Simulation summary

Compound & System & Functional & Remark & Spin-up minus spin-down s-electron count in the atomic PAW sphere [electrons] & p-electron spin moment of the atom within its PAW sphere [electrons] & d-orbital spin population in the atom's PAW sphere [electrons] \\
\hline
low-density a-InGaZnO$_{4}$ model with ρ = 4.75 g·cm⁻³ & Ga atom (neighbours O at 1.82, 1.84 and 1.84 Å; H at 1.62 Å; nearest metal Zn at 2.71 Å; 1.62 Å from the defect) at an O vacancy holding one H (charge 0; as H on metal; the missing O was bonded to 1 In, 1 Ga and 1 Zn; nearest metals In at 1.8 Å, Zn at 2.0 Å, Ga at 2.3 Å, In at 3.7 Å and Zn at 4.1 Å) & HSE06 on r2SCAN geometries & a learned potential made the glass; this form is never the stable one in HSE06 & 0.032 & 0.051 & 0.007 \\